{"compound": "BaSi4O9", "space_group": "C2", "method": "DFT-PBEsol", "remark": "doubtful", "harmonic mean of the directional hole effective masses [m_e]": 2.083}
{"compound": "trigonal barium lead sulfide Ba2PbS3", "space_group": "P-3m1", "method": "GLLB-SC", "remark": "doubtful", "harmonic mean of the directional hole effective masses [m_e]": 1.066}
{"compound": "cubic F1 Na3 Te1", "space_group": "Pm-3m", "system": "+1% isotropic strain within the (001) plane", "method": "WC", "harmonic mean of the directional hole effective masses [m_e]": 0.782}
{"compound": "monoclinic Ba1 Ge3 Te4", "space_group": "Pm", "system": "-0.75% isotropic strain within the (100) plane", "method": "DFT-r2SCAN", "harmonic mean of the directional hole effective masses [m_e]": 0.336, "strain energy [meV/atom]": 0.396, "average in-plane normal stress (+ tensile, − compressive) [GPa]": -0.251}
{"compound": "orthorhombic ordered ZnSe0.125Te0.875", "space_group": "Pmm2", "method": "DFT (LDA)", "harmonic mean of the directional hole effective masses [m_e]": 0.205}
{"compound": "NaCaLuH6", "space_group": "P-6", "method": "PBEsol+D3(BJ)", "harmonic mean of the directional hole effective masses [m_e]": 1.432}
{"compound": "monoclinic Ag2 Bi1 O4 Sb1", "space_group": "C2", "method": "DFT-PBEsol", "remark": "doubtful: two programs disagree under PBEsol", "harmonic mean of the directional hole effective masses [m_e]": 1.183}
{"compound": "trigonal mercury zinc telluride HgZn5Te6", "space_group": "P3m1", "method": "DFT-PBEsol", "harmonic mean of the directional hole effective masses [m_e]": 0.177}
{"compound": "K3Nb2S11", "space_group": "C2/c", "method": "DFT-HSE06", "remark": "doubtful", "harmonic mean of the directional hole effective masses [m_e]": 7.058}
{"compound": "monoclinic lutetium scandium aluminum oxide Lu2ScAlO6", "space_group": "C2/m", "system": "-3% axial strain in the [010] direction", "method": "DFT-PBEsol", "harmonic mean of the directional hole effective masses [m_e]": 1.101, "strain energy [meV/atom]": 8.239, "uniaxial stress σ (positive in tension) [GPa]": -8.040}
{"compound": "tetragonal ordered Ba0.5Ca0.5AgTeF", "space_group": "P4mm", "method": "mTASK", "harmonic mean of the directional hole effective masses [m_e]": 0.615}
{"compound": "orthorhombic Al4 Ge1 S10 Zr1", "space_group": "Amm2", "system": "-1% isotropic strain within the (100) plane", "method": "DFT-PBEsol", "harmonic mean of the directional hole effective masses [m_e]": 0.531, "strain energy [meV/atom]": 1.833, "average in-plane normal stress (+ tensile, − compressive) [GPa]": -1.348}
{"compound": "monoclinic rubidium silver thallium fluoride Rb2AgTlF6", "space_group": "C2/m", "system": "+1% axial strain in the [100] direction", "method": "DFT-PBEsol", "remark": "doubtful", "harmonic mean of the directional hole effective masses [m_e]": 1.633}
{"compound": "monoclinic ordered Sn0.5Ge0.5Si2N4", "space_group": "Pm", "method": "GFN1-xTB (tight binding)", "harmonic mean of the directional hole effective masses [m_e]": 2.423}
{"compound": "beta-tin(II) selenide", "system": "+2% axial strain in the [001] direction", "method": "mBJ", "harmonic mean of the directional hole effective masses [m_e]": 0.128, "observed": "unstrained SnSe (orthorhombic, Pnma): hole mass 0.15 m_e (density-of-states)"}
{"compound": "Zn4S2SeTe", "space_group": "Pm", "system": "-2.4% biaxial strain in the (001) plane, other dimensions held", "method": "DFT (LDA)", "harmonic mean of the directional hole effective masses [m_e]": 0.285}
{"compound": "triclinic C6H2B2Cl2O4", "space_group": "P-1", "system": "external pressure of 4 GPa", "method": "vdW-DF2", "remark": "doubtful", "harmonic mean of the directional hole effective masses [m_e]": 1.456}
{"compound": "tetragonal Ga2 Mg1 N4 Si1", "space_group": "I-42m", "method": "WC", "harmonic mean of the directional hole effective masses [m_e]": 0.984}
{"compound": "tetragonal ordered Cd0.5Zn0.5Te", "space_group": "P-4m2", "method": "PBEsol+SOC", "harmonic mean of the directional hole effective masses [m_e]": 0.085}
{"compound": "monoclinic Cd6 S2 Se3 Te1", "space_group": "Pm", "system": "+0.8% axial strain in the [001] direction", "method": "GLLB-SC", "harmonic mean of the directional hole effective masses [m_e]": 0.312}
{"compound": "B7P4Sb3", "space_group": "R3m", "method": "DFT-r2SCAN", "remark": "doubtful: the gap is so narrow that the bands may be inverted", "harmonic mean of the directional hole effective masses [m_e]": 0.302}
{"compound": "rhombohedral BaNiF6 (barium hexafluoronickelate(IV))", "space_group": "R-3m", "system": "under biaxial strain of +4.5% in the (0001) plane, other dimensions fixed", "method": "DFT-PBEsol", "remark": "doubtful", "harmonic mean of the directional hole effective masses [m_e]": 6.262}
{"compound": "half-Heusler HfPtPb", "space_group": "F-43m", "method": "DFT-PBEsol", "harmonic mean of the directional hole effective masses [m_e]": 0.260, "polycrystalline shear modulus in the Voigt-Reuss-Hill approximation [GPa]": 58.53, "Hill Young's modulus EH [GPa]": 154.3, "elastic modulus C11 [GPa]": 208.3, "elastic modulus C12 [GPa]": 107.8, "elastic modulus C44 [GPa]": 64.82}
{"compound": "N", "space_group": "P42/mnm", "system": "at 2 GPa", "method": "r²SCAN+D3(BJ)", "harmonic mean of the directional hole effective masses [m_e]": 3.799}